Al$_{2}$O$_{3}$/GaN(0001) interface, Ga vacancy (charge -1; spin moment 2 μB; 6.1 Å into the GaN from the interface at the Ga face (0001) of GaN; nearest its centre are N at 2.0 Å, N at 2.1 Å and N at 2.2 Å) in a stack by PBEsol on HSE06 geometries (remark: atoms' shifts narrowly missed their lab check; one small model of the interface; the glass has partly ordered) → initial-state N 1s binding energy shift due to the defect, for a single atom 2.0 Å from the defect centre -0.99 eV, initial-state N 1s binding energy shift due to the defect, for a single atom 2.1 Å from the defect centre -1.30 eV, initial-state N 1s core-level shift (CLS) in binding energy due to the defect for a single atom at 2.2 Å from its centre (lower in value of 2 inequivalent sites there) -0.26 eV, defect-induced chemical shift of the nitrogen 1s binding energy (initial state, one atom, higher-valued of 2 environments at 2.2 Å from the defect centre) -0.17 eV, initial-state Ga 2p binding energy shift due to the defect, for a single atom 3.0 Å from the defect centre -0.51 eV, initial-state Ga 2p CLS due to the defect, average of 2 atoms at r = 3.1 Å from the defect center, the 3rd highest of 3 sets at that distance -0.62 eV